r²SCAN run on ZrN (Fm-3m), under a constant hydrostatic pressure of 4 GPa, in tension along [111], other stresses relaxed, stress and strain counted from the hydrostatic state finished: strain perpendicular to both the pulling direction and [11̄0] at 1% axial extension = -0.3 %, strain perpendicular to both the pulling direction and [11̄0] at 2.5% axial extension = -0.7 %, strain perpendicular to both the pulling direction and [11̄0] at 5% axial extension = -1.4 %, strain perpendicular to both the pulling direction and [11̄0] at 7.5% axial extension = -2.0 %, strain perpendicular to both the pulling direction and [11̄0] at 10% axial extension = -2.5 %, strain perpendicular to both the pulling direction and [11̄0] at 12.5% axial extension = -3.0 %
r²SCAN run on LiF (Fm-3m), in tension along [111], other stresses relaxed finished: strain perpendicular to both the pulling direction and [11̄0] at 15% axial extension = -0.9 %
r²SCAN run on Mo (Im3̄m, cubic), ordered Y-for-Mo substitution (1 per 16 Mo sites), charge-neutral Mo₁₅Y cell with Pm-3m symmetry, uniaxial tensile loading along [100], all other stress components relaxed to zero finished: ε_trans along [010] at ε_axial = +1% = -0.2 %, ε_trans along [010] at ε_axial = +2.5% = -0.6 %, ε_trans along [010] at ε_axial = +5% = -1.2 %, ε_trans along [010] at ε_axial = +7.5% = -1.8 %, ε_trans along [010] at ε_axial = +10% = -2.5 %, ε_trans along [010] at ε_axial = +12.5% = -3.2 %
r²SCAN run on RuAl (Pm-3m), in tension along [210], other stresses relaxed (remark: past the first instability in r2SCAN) finished: strain perpendicular to both the pulling direction and [001] at 17.5% axial extension = -3.7 %, strain perpendicular to both the pulling direction and [001] at 19.1% axial extension = -4.0 %, strain perpendicular to both the pulling direction and [001] at 19.7% axial extension = -4.2 %, strain perpendicular to both the pulling direction and [001] at 20% axial extension = -4.3 %, strain perpendicular to both the pulling direction and [001] at 20.6% axial extension = -4.4 %, strain perpendicular to both the pulling direction and [001] at 21.2% axial extension = -4.4 %
r²SCAN run on RuSi (Pm-3m), under a constant hydrostatic pressure of 8 GPa, in tension along [111], other stresses relaxed, stress and strain counted from the hydrostatic state finished: strain perpendicular to both the pulling direction and [11̄0] at 1% axial extension = -0.4 %, strain perpendicular to both the pulling direction and [11̄0] at 2.5% axial extension = -0.8 %, strain perpendicular to both the pulling direction and [11̄0] at 5% axial extension = -1.6 %, strain perpendicular to both the pulling direction and [11̄0] at 7.5% axial extension = -2.2 %
r²SCAN run on tetragonal O₂Si (P4₁2₁2, tetragonal), low-cristobalite structure, pulled along [110], all other stress components zero finished: ε_trans along [001] at ε_axial = +1% = 0.2 %, ε_trans along [001] at ε_axial = +2.5% = 0.5 %, ε_trans along [001] at ε_axial = +5% = 1.1 %
r²SCAN run on W (Im-3m), ordered alloy with Ge on 1 of 16 W sites, neutral W15Ge cell of symmetry Pm-3m, in tension along [100], other stresses relaxed finished: ε_trans along [010] at ε_axial = +1% = -0.3 %, ε_trans along [010] at ε_axial = +2.5% = -0.7 %, ε_trans along [010] at ε_axial = +5% = -1.5 %, ε_trans along [010] at ε_axial = +7.5% = -2.2 %, ε_trans along [010] at ε_axial = +10% = -3.0 %, ε_trans along [010] at ε_axial = +12.5% = -3.9 %
r²SCAN run on Ti2AlN (P63/mmc), MAX-phase structure, in tension along [10-10], other stresses relaxed finished: ε_trans along [1̄21̄0] at ε_axial = +15% = -1.5 %, ε_trans along [1̄21̄0] at ε_axial = +17.5% = -1.8 %, ε_trans along [1̄21̄0] at ε_axial = +20% = -2.0 %, ε_trans along [1̄21̄0] at ε_axial = +22.5% = -2.3 %, ε_trans along [1̄21̄0] at ε_axial = +25% = -2.5 %, ε_trans along [1̄21̄0] at ε_axial = +27.5% = -2.7 %
r²SCAN run on PdSi (Pnma), MnP-type structure, axes b < a < c, in tension along [010], other stresses relaxed (remark: past the first instability in r2SCAN) finished: strain perpendicular to both the pulling direction and [100] at 15% axial extension = -7.1 %, strain perpendicular to both the pulling direction and [100] at 17.5% axial extension = -8.7 %, strain perpendicular to both the pulling direction and [100] at 20% axial extension = -10.6 %, strain perpendicular to both the pulling direction and [100] at 21.2% axial extension = -11.6 %, strain perpendicular to both the pulling direction and [100] at 22.5% axial extension = -12.8 %
r²SCAN run on Ru (P63/mmc), ordered alloy with Sb on 1 of 16 Ru sites, neutral Ru15Sb cell of symmetry P-6m2, in tension along [0001], other stresses relaxed (remark: run without spin, though a magnetic state lies lower at the highest stress) finished: ε_trans along [21̄1̄0] at ε_axial = +1% = -0.2 %, ε_trans along [21̄1̄0] at ε_axial = +2.5% = -0.6 %, ε_trans along [21̄1̄0] at ε_axial = +5% = -1.0 %, ε_trans along [21̄1̄0] at ε_axial = +7.5% = -1.5 %, ε_trans along [21̄1̄0] at ε_axial = +8.8% = -1.7 %, ε_trans along [21̄1̄0] at ε_axial = +10% = -1.9 %
r²SCAN run on NTi (Fm3̄m, cubic), ordered Cu-for-Ti substitution (1 per 8 Ti sites), Ti₇CuN₈ (R3m), uncharged cell, stretched in the [100] direction with all other strains free to relax (remark: the cell distorts with no load, and only one orientation of that was followed) finished: ε_trans along [011] at ε_axial = +9.4% = -1.9 %, ε_trans along [011] at ε_axial = +10% = -2.0 %
r²SCAN run on hexagonal OZn (P6₃mc, hexagonal), wurtzite-type, uniaxial tension along [0001] superimposed on a constant 8 GPa hydrostatic pressure, other stresses relaxed, stress and strain excluding the hydrostatic preload finished: strain perpendicular to both the pulling direction and [21̄1̄0] at 15% axial extension = -4.9 %, strain perpendicular to both the pulling direction and [21̄1̄0] at 17.5% axial extension = -5.5 %, strain perpendicular to both the pulling direction and [21̄1̄0] at 20% axial extension = -5.8 %, strain perpendicular to both the pulling direction and [21̄1̄0] at 22.5% axial extension = -5.7 %, strain perpendicular to both the pulling direction and [21̄1̄0] at 23.8% axial extension = -5.4 %, strain perpendicular to both the pulling direction and [21̄1̄0] at 25% axial extension = -3.8 %